With r²SCAN+rVV10, we obtain for monoclinic lithium bismuth iodide (LiBiI$_4$) (P2/c) a smallest principal value of the conduction-band effective mass tensor of 0.27 m_e, a maximum directional electron effective mass of 4.98 m_e, an electron DOS mass of 1.78 m_e, an interband spacing to the next-higher band at the electron band edge of 0.06 eV, a minimum CB to CB+1 separation ΔE$_{min}$ around the CBM of 0.03 eV and a m$_h$* along the lightest direction of 0.87 m_e.
Calculations on tetragonal lead zinc oxide (PbZnO$_2$) (P4mm) with DFT-r2SCAN yield a smallest principal value of the conduction-band effective mass tensor of 0.53 m_e, a maximum directional electron effective mass of 0.53 m_e, an electron DOS mass of 0.64 m_e, an interband spacing to the next-higher band at the electron band edge of 2.26 eV, a minimum CB to CB+1 separation ΔE$_{min}$ around the CBM of 2.11 eV and a m$_h$* along the lightest direction of 0.55 m_e.
With DFT-r2SCAN, we obtain for tetragonal strontium beryllium nitride (SrBe$_2$N$_2$) (I4/mcm) a smallest principal value of the conduction-band effective mass tensor of 0.24 m_e, a maximum directional electron effective mass of 0.69 m_e, an electron DOS mass of 0.48 m_e, an interband spacing to the next-higher band at the electron band edge of 1.33 eV, a minimum CB to CB+1 separation ΔE$_{min}$ around the CBM of 1.13 eV and a m$_h$* along the lightest direction of 1.70 m_e.
With DFT-r2SCAN, we obtain for tetragonal Na-Mn-Bi compound NaMnBi (P4/nmm) a smallest principal value of the conduction-band effective mass tensor of 1.08 m_e, a maximum directional electron effective mass of 1.09 m_e, an electron DOS mass of 2.14 m_e, an interband spacing to the next-higher band at the electron band edge of 0.00 eV, a minimum CB to CB+1 separation ΔE$_{min}$ around the CBM of 0.00 eV and an energy of the lowest opposite-spin conduction state above the conduction band minimum of 0.00 eV.
With DFT-r2SCAN, we obtain for LiSrSb (P-62m) a smallest principal value of the conduction-band effective mass tensor of 0.132 m_e, a maximum directional electron effective mass of 1.064 m_e, an electron DOS mass of 0.509 m_e, an interband spacing to the next-higher band at the electron band edge of 1.19 eV, a m$_h$* along the lightest direction of 0.154 m_e and a hole effective mass in the heaviest direction of 0.688 m_e.
With r²SCAN+rVV10, we obtain for 1T-PtS$_2$ a smallest principal value of the conduction-band effective mass tensor of 0.34 m_e, a maximum directional electron effective mass of 0.36 m_e, an electron DOS mass of 1.17 m_e, an interband spacing to the next-higher band at the electron band edge of 1.01 eV, a minimum CB to CB+1 separation ΔE$_{min}$ around the CBM of 0.88 eV and a m$_h$* along the lightest direction of 0.74 m_e.
With DFT-PBE, we obtain for tetragonal ZnAgPS$_4$ (I$\bar{4}$) a smallest principal value of the conduction-band effective mass tensor of 0.32 m_e, a maximum directional electron effective mass of 0.47 m_e, an electron DOS mass of 0.34 m_e, an interband spacing to the next-higher band at the electron band edge of 0.99 eV, a minimum CB to CB+1 separation ΔE$_{min}$ around the CBM of 0.89 eV and a m$_h$* along the lightest direction of 0.79 m_e.
Calculations on rhombohedral Ag$_2$TeBr$_6$ (R$\bar{3}$) with r²SCAN+D4 yield a smallest principal value of the conduction-band effective mass tensor of 1.63 m_e, a maximum directional electron effective mass of 3.29 m_e, an electron DOS mass of 8.23 m_e, an interband spacing to the next-higher band at the electron band edge of 0.26 eV, a minimum CB to CB+1 separation ΔE$_{min}$ around the CBM of 0.01 eV and a m$_h$* along the lightest direction of 2.70 m_e.
Calculations on rhombohedral Na$_2$Ge$_2$AsP (R3m) with DFT-PBE yield a smallest principal value of the conduction-band effective mass tensor of 0.22 m_e, a maximum directional electron effective mass of 0.43 m_e, an electron DOS mass of 0.90 m_e, an interband spacing to the next-higher band at the electron band edge of 1.14 eV, a minimum CB to CB+1 separation ΔE$_{min}$ around the CBM of 0.93 eV and a m$_h$* along the lightest direction of 0.16 m_e.
Calculations on tetragonal radium cadmium arsenide (RaCd$_2$As$_2$) (I4/mmm) with DFT-r2SCAN yield a smallest principal value of the conduction-band effective mass tensor of 0.17 m_e, a maximum directional electron effective mass of 0.24 m_e, an electron DOS mass of 0.22 m_e, an interband spacing to the next-higher band at the electron band edge of 0.46 eV, a minimum CB to CB+1 separation ΔE$_{min}$ around the CBM of 0.37 eV and a m$_h$* along the lightest direction of 0.08 m_e.
Calculations on CaY2H4O2 (Imm2) with DFT-r2SCAN yield a smallest principal value of the conduction-band effective mass tensor of 1.09 m_e, a maximum directional electron effective mass of 4.49 m_e, an electron DOS mass of 4.84 m_e, an interband spacing to the next-higher band at the electron band edge of 1.59 eV, a minimum CB to CB+1 separation ΔE$_{min}$ around the CBM of 0.48 eV and a m$_h$* along the lightest direction of 0.69 m_e.
Calculations on cubic sodium thallium scandium bromide (NaTl$_2$ScBr$_6$) (Fm$\bar{3}$m) with DFT-r2SCAN yield a smallest principal value of the conduction-band effective mass tensor of 3.077 m_e, a maximum directional electron effective mass of 3.077 m_e, an electron DOS mass of 6.464 m_e, an interband spacing to the next-higher band at the electron band edge of 0.00 eV, a m$_h$* along the lightest direction of 1.593 m_e and a hole effective mass in the heaviest direction of 1.593 m_e.
Calculations on monoclinic PbCN$_2$ (C2/m) with DFT-r2SCAN yield a smallest principal value of the conduction-band effective mass tensor of 0.47 m_e, a maximum directional electron effective mass of 0.71 m_e, an electron DOS mass of 0.58 m_e, an interband spacing to the next-higher band at the electron band edge of 0.76 eV, a minimum CB to CB+1 separation ΔE$_{min}$ around the CBM of 0.67 eV and a m$_h$* along the lightest direction of 0.35 m_e.